Calculated properties

Q: What does DFT (PBEsol) give for tetragonal Cd2SnGeN4 [I-4]?
A: The calculated electronic band gap is 0.15 eV.

Q: What does TPSS give for trigonal Na2ZrAs2 [P-3m1]?
A: The calculated electronic band gap is 0.00 eV.

Q: What does HSE06 hybrid DFT give for trigonal Zr2N [P-31m]?
A: The calculated electronic band gap is 0.00 eV.

Q: What does SCAN give for tetragonal BaMgPt2In [I-4m2]?
A: The calculated electronic band gap is 0.00 eV.

Q: What does PBEsol+SOC give for orthorhombic AuPt3 [Pmmm] (constrained to the RhPt3 lattice)?
A: The calculated electronic band gap is 0.00 eV.

Task: estimate the optB88-vdW result for tetragonal MgZn3Zr4Rh4 [I4mm].
Answer: calculated electronic band gap 0.00 eV

Task: estimate the r2SCAN meta-GGA result for monoclinic MgPb2SnS4 [P2/m].
Answer: calculated electronic band gap 0.00 eV

Task: estimate the HISS+SOC result for hexagonal Sr2NiCuSb2 [P-6m2] (+2.4% (0001) biaxial strain).
Answer: calculated electronic band gap 0.00 eV

Q: What does HSE12s+SOC give for CaLiYIn [F-43m]?
A: The calculated electronic band gap is 0.00 eV.

Q: What does r2SCAN+D3(BJ)-ATM give for rhombohedral HfSn2O6 [R-3] (at a pressure of 2 GPa)?
A: The calculated electronic band gap is 3.05 eV.

Q: What does PBEsol+U give for trigonal LiZnSBr [P3m1] (constrained to the LiCdSBr lattice)?
A: The calculated electronic band gap is 1.79 eV.

Task: estimate the r2SCAN meta-GGA result for tetragonal Fe2CoGe [P4/mmm] (+1% biaxial strain parallel to (100), zero out-of-plane strain).
Answer: calculated electronic band gap 0.00 eV